Computed values

When the reaction PH2C(CH3)3(g) → PHC(CH3)3* + H* (dissociative adsorption) at neighbouring atoms of two dimers in one row (bare Si and bare Si) on otherwise H-covered Si(001)-2×1 (2.36 nm² cell) is calculated with transition-state theory on rev-vdW-DF2//r²SCAN+rVV10 (remark: r2SCAN+rVV10 missed its lab check on barriers), the log10 k_ads→TS (k in s⁻¹) at 400 °C is 12.1, the log10 k_ads→TS (k in s⁻¹) at 600 °C is 12.3, the log10 k_ads→TS (k in s⁻¹) at 800 °C is 12.4 and the log10 k_ads→TS (k in s⁻¹) at 1000 °C is 12.5.
We ran transition-state theory on rev-vdW-DF2//r²SCAN+rVV10 on the reaction O-Hf(C5H5)(NMe2)2* + NH3 → O-Hf(C5H5)(NH2)(NMe2)* + HNMe2 (co-reactant's ligand exchange; following O-H* + HfCp(NMe2)3 → O-Hf(C5H5)(NMe2)2* + HNMe2; the grafted Hf is bonded to one O of the surface) on α-cristobalite SiO₂(101) with 4.9 single Si-OH groups per nm² (1.63 nm² surface cell) (remark: r2SCAN+rVV10 missed its lab check on barriers; a higher saddle may lie on the way; a lower path may exist) and found that its log10 k_ads→TS (k in s⁻¹) at 300 °C is 2.7 and its log10 k_ads→TS (k in s⁻¹) at 400 °C is 4.1.
We ran transition-state theory on rev-vdW-DF2//r²SCAN+rVV10 on the reaction SiH2CH3* + H* → SiH2* + CH4(g) (elimination from an adsorbed fragment; the group's CH3 leaves with the other site's H) at two bonded surface atoms (Ge-SiH2CH3 and Ge-H) on H-terminated Si(110) (except at the reaction site) (1.25 nm² supercell) (remark: not checked against measurements) and found that its log10 of the rate constant of crossing the barrier in s⁻¹ (from the start of the path, 400 °C) is -3.8, its log10 of the rate constant of crossing the barrier in s⁻¹ (from the start of the path, 600 °C) is 0.2, its log10 of the rate constant of crossing the barrier in s⁻¹ (from the start of the path, 800 °C) is 2.7 and its log10 of the rate constant of crossing the barrier in s⁻¹ (from the start of the path, 1000 °C) is 4.4.